Simulation summary

formula; space group; system; functional; remark; result
Mg2IrSn; P4_2/mnm; -; r2SCAN+rVV10; -; "theoretical density 7.01 g cm⁻³; ΔE vs. competing phases 88 meV per atom; cohesive energy (E_coh) 4.02 eV per atom; electronic DOS g(E_F) 0.22 per eV per atom"
Cs3Rb6Tl3Re12Te29Se; R3; -; r2SCAN+rVV10; -; "r2SCAN phonon thermal conductivity in the a direction at 300 K from Boltzmann transport theory 0.19 W/m·K; κ_L along b at 300 K (r2SCAN, phonon BTE) 0.19 W/m·K; κ_L,c(300 K) from DFT (r2SCAN) + phonon BTE 0.19 W/m·K; phonon mean free path at which the normalized cumulative κ_L reaches 0.5 (BTE with r2SCAN, T = 300 K) 26.4 nm; isotropic average of the lattice thermal conductivity tensor at 300 K without isotopic disorder (phonon Boltzmann equation, r2SCAN meta-GGA) 0.19 W/m·K; r2SCAN BTE 4ph share of heat-carrying phonon scattering at T = 300 K 18.0 %"
Ti3NbN4; Pm-3m; -; phonons alone in r2SCAN, at 300 K; -; "electronic mean free path ℓ at T = 300 K from r²SCAN, with any spin–orbit coupling correction included 2.3 nm; intrinsic (phonon-limited) resistivity ρ at 300 K 25.77 micro-ohm cm"
K2NbSbO6; Fm-3m; -; G₀W₀@r2SCAN, with spin-orbit coupling where it matters, averaged at 300 K, over all directions; -; G0W0 avg. electron mass m* 0.39 mₑ
Bi8TiF6; P4212; -; r2SCAN; -; volume per atom 28.2 A^3/atom
TaSi2P4; R3m; -; optB86b-vdW; -; net magnetization 0.00 μ_B/atom
PbAs2O6; P-31m; bands: hse06, direction: fastest, kelvin: 300, field: 100, length: 50; ensemble Monte Carlo (on r2SCAN's valleys corrected by HSE06); -; "maximum electron drift velocity 1.68 10⁷ cm/s; E-field to attain 90% of max. electron velocity 380 kV/cm; field strength at which the electron drift velocity v_d peaks 550 kV/cm; relative decrease in electron velocity between the peak-velocity field and twice that field 30 %; drift velocity of electrons in an electric field of 100 kV/cm 0.67 10⁷ cm/s; electron ⟨E⟩ at 100 kV/cm 0.051 eV"
K3BSe3; P6_3/m; -; r2SCAN; -; formation energy per atom -1.04 eV per atom
Ga2SiS(101); I-42d; -; r2SCAN; -; E_surf 0.83 J/m²
NaGaAs4; Pnma; -; r2SCAN+rVV10; -; "theoretical density 4.68 g cm⁻³; ΔE vs. competing phases 9 meV per atom; cohesive energy (E_coh) 3.06 eV per atom"
KBa2V4Si2N11(201); P4bm; -; r2SCAN; may be polar; E_surf 1.42 J/m²
2H-CuCoO2; -; -; r2SCAN; -; first peak position above the first inflection point 0.5 eV
BeGeP2; Pna2_1; -; r2SCAN; -; net magnetization 0.00 μ_B/atom
zincblende GaAs; F-43m; wavelength: 850, thickness: 600, diameter: 5, bias: 1.2, gap: HSE06, bands: hse06; a photodiode's simulation (drift-diffusion, with HSE06's gap and carriers and r2SCAN's spectrum); -; "PD bandwidth 87.74 GHz; quantum efficiency at a wavelength of 850 nm 68 %; η × f_3dB 59.34 GHz; saturation photocurrent per unit area 33660.0 A/cm²"
ordered Hg0.5Cd0.5S; P-4m2; -; HSE06; -; theoretical band gap E_g 1.23 eV
HfOS; P2_13; -; DD-r2SCANH with spin-orbit coupling; -; theoretical band gap E_g 4.20 eV